DFT results

With vdW-DF2, we obtain for CrRuBr₆ (space group C2/m) a mean density of states in a window of roughly ±0.2 eV centred on EF of 0.578 states/eV per atom, a spin polarization P close to the Fermi level of -46.70 % and a maximum local spin moment of 3.056 μ_B.
Calculations on In₂S (space group P6₃/mmc) with SCAN (remark: doubtful) yield a mean density of states in a window of roughly ±0.2 eV centred on EF of 0.341 states/eV per atom.